[r²SCAN] TiZrGeSi3 in Pmma, #51: shear modulus G = 98 GPa, modulus of elasticity = 235 GPa
[r²SCAN] sodium strontium manganese oxide NaSr3Mn4O12 in P-3m1, #164: magnetic moment per atom = 0.00 μB/atom
[HSE] Al2Ga4SbAs5 in P3m1, #156: computed minimum direct energy gap = 0.53 eV, computed E_g^SOC = 0.29 eV
[r²SCAN+rVV10] Rb2Ge2S5 in C2/c, #15: volume = 28.4 Å³/atom